We ran LAK on r2SCAN geometries on an O atom (bonded to 2 Ga and 2 Zn; 3.45 Å from the defect) at an O vacancy (charge 0; the missing O was bonded to 1 In, 1 Ga and 1 Zn; nearest metals Ga at 1.7 Å, Zn at 1.8 Å, Zn at 2.6 Å, In at 2.9 Å and Ga at 3.7 Å) in amorphous oxide with a metal composition of In:Ga:Zn = 2:1:2 (remark: such values missed their lab check; a learned potential made the glass) and found that its quadrupole coupling C_Q of ¹⁷O is -2.32 MHz. We ran optB86b-vdW on r2SCAN geometries on a Sc substitutional on Rh (ScRh) in rhodium aluminide (Pm-3m, No. 221) (element-rich limits at μ<sub>i</sub> = μ<sub>i</sub>(pure element) or where a vacancy formation energy reaches zero, other compounds neglected) (remark: not checked against measurements; may not be converged with the cell's size) and found that its solution energy (Rh-rich, Sc from bulk Sc) is 2.18 eV and its solution energy (Al-rich, Sc from bulk Sc) is 0.44 eV. When an O atom (bonded to 3 In at 2.09 to 2.12 Å) in indium zinc oxide (amorphous, 2 In per 1 Zn) (quenched, defect-free, sample ID 7) is calculated with r2SCAN meta-GGA (remark: such values missed their lab check; a learned potential made the glass), the quadrupole coupling C_Q of ¹⁷O is 5.69 MHz and the field-gradient asymmetry η is 0.46. When a W substitutional on Hf (WHf) in hafnium diboride (P6/mmm, No. 191) (element-rich limits at μ<sub>i</sub> = μ<sub>i</sub>(pure element) or where a vacancy formation energy reaches zero, other compounds neglected) is calculated with r2SCAN meta-GGA (remark: not checked against measurements; may not be converged with the cell's size), the solution energy (Hf-rich, W from bulk W) is 2.98 eV and the solution energy (B-rich, W from bulk W) is -0.23 eV. We ran LAK ΔSCF on r2SCAN geometries on an O atom (neighbours Ga at 1.86 Å (which has 4 O), In at 2.07 Å (6 O), In at 2.09 Å (5 O)) in amorphous oxide with a metal composition of In:Ga:Zn = 1:1:2 (quenched, defect-free, sample ID 8) (remark: not checked against measurements; a learned potential made the glass) and found that its core-level O 1s binding-energy shift (relative to its element's mean in the defect-free film) is 0.23 eV. We ran r2SCAN meta-GGA on Li/Hf co-doped rocksalt AlN with 8.33% Li and 16.7% Hf on the cation sites (relaxed lattice parameters and positions (zero stress), one Al<sub>36</sub>Hf<sub>8</sub>Li<sub>4</sub>N<sub>48</sub> SQS, no configurational averaging) (remark: the same calculation in r2SCAN+rVV10 missed its lab check) and found that its energy relative to the wurtzite phase is 195.0 meV per formula unit. We ran r2SCAN+rVV10 on rev-vdW-DF2 geometries on an ordered monolayer of the thiol C6H5F9S (R-SH → RS* + H*, R = 1H,1H,2H,2H-perfluorohexyl, H* on a surface anion) on clean (101) facet of anatase-phase TiO<sub>2</sub> (3.45 molecules per square nanometre, with 2 in the computational cell) (remark: not checked against measurements; protons moved, so the layer isn't quite the equation's product) and found that its reaction energy per molecule (from the uncoated surface and the gas, negative if favourable) is -1.38 eV. We ran r2SCAN+rVV10 on the ligand transfer F* + HCOOH → HCOO* + HF, which hands HCOO to a top Mg atom (originally bonded to 5 F) on (110) facet of MgF<sub>2</sub> (A = 1.58 nm² per surface cell) (remark: not checked against measurements) and found that its adsorption energy before reaction (negative if bound) is -1.57 eV, its reaction energy (from the separated reactants to the separated products) is -0.38 eV, its reaction energy (from the separated reactants to the adsorbed products, before desorption) is -1.68 eV and its desorption energy of the gaseous product is 1.29 eV. When a single Au adatom on Cu(110) under 1.5% of biaxial tension is calculated with transition-state theory on RPBE with r2SCAN+rVV10's prefactor (remark: not checked against measurements; the prefactor is assumed, and may be tenfold off), the rate per path of exchange with a surface atom (25 °C) is 1.2e+06 s⁻¹, the rate per path of exchange with a surface atom (100 °C) is 2e+07 s⁻¹, the rate per path of exchange with a surface atom (250 °C) is 4.9e+08 s⁻¹ and the rate per path of exchange with a surface atom (400 °C) is 2.9e+09 s⁻¹. When the Be-H pair (Be<sub>B</sub>–H<sub>i</sub>) in cubic boron nitride (defect charge -1, electron spin 1/2, point symmetry close to C_3v) is calculated with DD-PBE0 on HSE06 geometries (remark: this charge is never the stable one), the net spin on all the B atoms is 0.14 electrons, the net spin on all the Be atoms is 0.01 electrons, the net spin on all the H atoms is 0.47 electrons and the net spin on all the N atoms is 0.38 electrons. When an O vacancy near the SiO<sub>2</sub>/Si<sub>0.75</sub>Ge<sub>0.25</sub>(001) interface, with Si<sub>0.75</sub>Ge<sub>0.25</sub> strained to Si (5.7 Å into the amorphous SiO2 from interface 1, total charge 0, reaction: Si-Si + HF → Si-F + H-Si) is calculated with HSE06 hybrid DFT (remark: one path at one site in one model; an end point may not be fully relaxed; not checked against measurements), the energy of the transition state relative to the neutral site alone and HF in the gas is 1.46 eV and the energy of the final state relative to the neutral site alone and HF in the gas is -2.41 eV. We ran transition-state theory on PBEsol on an adsorbed Pt monomer on Ti(0001) stretched biaxially by 1.5% (remark: not checked against measurements) and found that its rate per path of hopping in the easiest direction (25 °C) is 7.4e+07 s⁻¹, its rate per path of hopping in the easiest direction (100 °C) is 6e+08 s⁻¹, its rate per path of hopping in the easiest direction (250 °C) is 6.4e+09 s⁻¹ and its rate per path of hopping in the easiest direction (400 °C) is 2.4e+10 s⁻¹. We ran HSE06 hybrid DFT on Pt on Mo's site in 3R-MoS2 (R3m) (remark: spin-orbit coupling matters here, and is left out; less sure for a partly filled d or f shell; a charge may not be stable) and found that its transition level above valence band (-1/-2) is 1.10 eV and its transition level below conduction band (-1/-2) is 0.19 eV. When the Ge-Si pair (GeY–SiY) in cubic yttrium oxide (Ia-3, No. 206) (charge 0, C1 symmetry, local vibrational mode: the highest of 4, mainly a stretch of O-Si) is calculated with PBEsol at r2SCAN's lattice (remark: its lab check passed, but had no case like this), the harmonic wavenumber is 817 cm-1. When a C atom (bonded to 3 H and C; C-C 1.50 Å; one of 2 alike) of intact adsorbed (3-aminopropyl)triethoxysilane on bare Ru(0001) (coverage 0.63 per nm²) is calculated with r2SCAN+rVV10, the shortest bond length C-H is 1.09 Å, the longest bond length C-H is 1.10 Å and the height above the adsorbate-free surface's top heavy atom is 3.5 Å. We ran r2SCAN meta-GGA on Cr on Si's site at the Frank partial of interstitial type in Si (Fd-3m) (Burgers vector 1/3⟨111⟩, line along ⟨110⟩, fault plane (111), core structure: 5/7 ring, with every atom fourfold, one defect per 15.4 Å of line) (remark: this method missed its lab check) and found that its binding energy to the dislocation (positive if they attract, charge 0) is 1.45 eV and its binding energy to the dislocation (positive if they attract, charge -1) is 1.76 eV.